Simulation summary

compound; space group; case; theory; calculated minimum direct band gap [eV]
Hf₂S₂Se₄Ti; P3̄m1; -; HSE12s; 0.621
BiNa₂SeTe₃Y; Pm; -; HSE06; 2.253
As₄BeGe₂Zn; I4̄2m; -; MS0; 0.413
platinum zinc fluoride PtZnF₄; I4̄; lattice fixed to that of PdZnF₄; HSE06; 4.214
Be₂S₄SeZn₃; I4̄m2; sheared by +2.4% between the [100] and [001] axes; HSE06; 3.883
strontium tungsten sulfide SrWS₄; I4₁/a; -; DD-RSH-CAM; 2.560
tin mercury sulfide SnHgS₂; R3m; -; HSE06; 1.321
C₄CuGaN₄; P4̄3m; ε = +1.5% along [111], all other strain components zero; r2SCAN; 3.396